[PBEsol on r2SCAN geometries] added Na atom in a-Ta₅₀Si₂₀N₃₀, relaxed from the largest voids, site-averaged (remark: the same calculation in r2SCAN missed its lab check; a learned potential made the glass; some hops don't start from their lowest state; an estimate, as the glass settled further at some sites; single hops understate the barrier to diffusion): dissolution energy at the saddle point of the lowest-barrier hop, relative to bulk Na = 3.42 eV
[RPBE on r2SCAN geometries] an extra Zn atom in amorphous Ru72B28, relaxed from the largest voids, mean over sites (remark: not checked against measurements; a learned potential made the glass; some hops end in hardly any well): dissolution energy at the saddle point of the lowest-barrier hop, relative to bulk Zn = 2.22 eV
[r2SCAN meta-GGA] added Y atom in a-W₃₉Si₂₃N₃₈, relaxed from the largest voids, site-averaged (remark: this method missed its lab check; a learned potential made the glass; an estimate, as the glass settled further at some sites; a lower path may be missing; the glass settled further at some sites; single hops understate the barrier to diffusion): dissolution energy at the saddle point of the lowest-barrier hop, relative to bulk Y = 0.29 eV
[PBEsol on r2SCAN geometries] added Au atom in a-Ti₃₇Al₂₇C₃₆, relaxed from the largest voids, site-averaged (remark: the same calculation in r2SCAN missed its lab check; a learned potential made the glass; an estimate, as the glass settled further at some sites; single hops understate the barrier to diffusion): dissolution energy at the saddle point of the lowest-barrier hop, relative to bulk Au = 0.45 eV
[r2SCAN meta-GGA] added Sn atom in a-Ir₄₅Ta₅₅, relaxed from the largest voids, site-averaged (remark: not checked against measurements; a learned potential made the glass; other atoms move most in some hops): dissolution energy at the saddle point of the lowest-barrier hop, relative to bulk Sn = 2.45 eV
[r2SCAN meta-GGA] an extra V atom in amorphous Ta50N32O18, relaxed from the largest voids, mean over sites (remark: this method missed its lab check; a learned potential made the glass; an estimate, as the glass settled further at some sites; other atoms move most in some hops; some hops don't start from their lowest state; single hops understate the barrier to diffusion): dissolution energy at the saddle point of the lowest-barrier hop, relative to bulk V = 0.78 eV
[RPBE on r2SCAN geometries] added Ta atom in a-Ru₇₂B₂₈, relaxed from the largest voids, site-averaged (remark: not checked against measurements; a learned potential made the glass; other atoms move most in some hops; some hops end in hardly any well): dissolution energy at the saddle point of the lowest-barrier hop, relative to bulk Ta = 1.82 eV